Computed values

Q: What does r2SCAN+rVV10 give for a free-standing (112) film of 8 cation layers cut from tetragonal (P42/nmc) Hf0.5Zr0.5O2 (indexed on a 3.6 × 3.6 × 5.2 Å cell, Hf and Zr in alternate planes, with 1 HF taken up on each face per 37 Å² cell) (remark: not checked against measurements; it may have no barrier to the lower form; sensitive to the arrangement of H; only metastable; the k-mesh can miss a band edge)?
A: The electron affinity (from the bulk band edge, face with the higher vacuum level) is 3.91 eV and the electron affinity (from the bulk band edge, face with the lower vacuum level) is 3.81 eV.

Task: estimate the one-shot HSE06 on r2SCAN+rVV10 orbitals and geometries result for a slab model of the orthorhombic Pca21 HfO2 (101) surface (free-standing, 10 cation layers) (polar axis c, bare) (remark: not checked against measurements; it may have no barrier to the lower form; only metastable; the k-mesh can miss a band edge).
Answer: electron affinity (from the bulk band edge, polarization's positive face) -0.50 eV and electron affinity (from the bulk band edge, polarization's negative face) 3.06 eV